DFT results

MnZn2O3 (Cc) by r2SCAN+U → D_calc 5.25 g/cm3, decomposition energy ΔE_d (compound minus competing phases) 12 meV atom⁻¹
2H-MoS2 (P63/mmc) by r2SCAN+rVV10 → D_calc 4.90 g/cm3, E_coh 5.04 eV atom⁻¹ [expt.: density 5060 kg/m³ (hexagonal, 298 K), cohesive energy 5.13 eV per atom (heats of formation)]
MgHf3B8 (Pmmm) by DFT (r2SCAN) → D_calc 9.09 g/cm3, decomposition energy ΔE_d (compound minus competing phases) 40 meV atom⁻¹, E_coh 6.68 eV atom⁻¹, D(E_F) 0.20 per eV per atom
Ga11O15N (P1) by hybrid DFT (HSE06) → D_calc 6.07 g/cm3, decomposition energy ΔE_d (compound minus competing phases) 46 meV atom⁻¹
Mo2ZrScC4 (P-3m1) by DFT-PBEsol → D_calc 7.09 g/cm3, decomposition energy ΔE_d (compound minus competing phases) -12 meV atom⁻¹, D(E_F) 0.41 per eV per atom
ZnIrZrCa7 (P4/nmm) by DFT (r2SCAN) → D_calc 3.00 g/cm3, decomposition energy ΔE_d (compound minus competing phases) 82 meV atom⁻¹, E_coh 3.05 eV atom⁻¹, D(E_F) 1.12 per eV per atom
NaS2 (I-42d) by r2SCAN+rVV10 → D_calc 2.20 g/cm3, decomposition energy ΔE_d (compound minus competing phases) -11 meV atom⁻¹, E_coh 3.15 eV atom⁻¹ [expt.: density 2.08 g/cm³]
Bi3S4Cl (R3m) by DFT (r2SCAN) → D_calc 5.81 g/cm3, decomposition energy ΔE_d (compound minus competing phases) 31 meV atom⁻¹, E_coh 3.00 eV atom⁻¹
Be2Pt (I4/mmm) by DFT (r2SCAN) → D_calc 11.33 g/cm3, decomposition energy ΔE_d (compound minus competing phases) 121 meV atom⁻¹, E_coh 4.96 eV atom⁻¹, D(E_F) 0.42 per eV per atom
VCr2BaO6 (C2/m) by r2SCAN+U → D_calc 5.21 g/cm3, decomposition energy ΔE_d (compound minus competing phases) 67 meV atom⁻¹
Ge2Te3 (R-3) by r2SCAN+rVV10 → D_calc 5.17 g/cm3, decomposition energy ΔE_d (compound minus competing phases) 2 meV atom⁻¹, E_coh 3.18 eV atom⁻¹
Tl2Ge2Te3 (C2/c) by r2SCAN+rVV10 → D_calc 6.99 g/cm3, decomposition energy ΔE_d (compound minus competing phases) 93 meV atom⁻¹, E_coh 3.01 eV atom⁻¹
Ti2B2N (R-3m) by DFT (r2SCAN) → D_calc 4.88 g/cm3, E_coh 6.68 eV atom⁻¹, D(E_F) 0.336 per eV per atom
FeMnSi2 (Fm-3m) by DFT (r2SCAN) → D_calc 6.70 g/cm3, decomposition energy ΔE_d (compound minus competing phases) 131 meV atom⁻¹, E_coh 4.51 eV atom⁻¹, D(E_F) 0.56 per eV per atom
Na2FeRhO4 (P2/m) by r2SCAN+U → D_calc 5.24 g/cm3, decomposition energy ΔE_d (compound minus competing phases) -3 meV atom⁻¹
SrNiAl4Si2 (R-3m) by DFT (r2SCAN) → D_calc 3.29 g/cm3, decomposition energy ΔE_d (compound minus competing phases) 40 meV atom⁻¹, E_coh 4.15 eV atom⁻¹, D(E_F) 0.35 per eV per atom
Co4PtGa5 (P4/mmm) by DFT (r2SCAN) → D_calc 10.52 g/cm3, decomposition energy ΔE_d (compound minus competing phases) 58 meV atom⁻¹, E_coh 4.12 eV atom⁻¹, D(E_F) 0.33 per eV per atom
HfBeTe (Cmcm) by r2SCAN+rVV10 → D_calc 8.72 g/cm3, decomposition energy ΔE_d (compound minus competing phases) -39 meV atom⁻¹, E_coh 5.02 eV atom⁻¹, D(E_F) 0.21 per eV per atom
GeSe (P3m1) by r2SCAN+D4 → D_calc 4.72 g/cm3, decomposition energy ΔE_d (compound minus competing phases) 62 meV atom⁻¹ [expt.: GeSe (orthorhombic, Pnma): density 5.52 g/cm³]
SnRhPa (F-43m) by DFT (r2SCAN) → D_calc 10.64 g/cm3, E_coh 5.76 eV atom⁻¹
Fe2KRbSi2O8 (P2_1) by r2SCAN+U+rVV10 → D_calc 3.30 g/cm3
BiSrRbO3 (P2_13) by DFT (r2SCAN) → D_calc 5.31 g/cm3, decomposition energy ΔE_d (compound minus competing phases) 115 meV atom⁻¹, E_coh 4.10 eV atom⁻¹
W4Ta2Er4TlRbO24 (P-1) by PBE0 → D_calc 5.54 g/cm3, decomposition energy ΔE_d (compound minus competing phases) 35 meV atom⁻¹
Ge6W8Mo3As6Te5Se2S15 (P3) by r2SCAN+rVV10 → D_calc 6.68 g/cm3, decomposition energy ΔE_d (compound minus competing phases) 31 meV atom⁻¹, E_coh 4.79 eV atom⁻¹